* monoclinic HfO$_2$, Na$_{\mathrm{Hf}}$ center, charge -2, spin 1/2, about C1 symmetry, nucleus: Hf with 7 O at 1.98 to 2.28 Å, 4.68 Å from the atom with the most spin: hybrid DFT (HSE06) (remark: this charge is never the stable one; the isotropic part lacks core polarization) smallest-magnitude principal value of the ¹⁷⁷Hf hyperfine tensor 1.66 MHz, hafnium-177 hyperfine interaction tensor eigenvalue with the middle absolute value 1.67 MHz, largest-magnitude principal value of the ¹⁷⁷Hf hyperfine tensor 2.53 MHz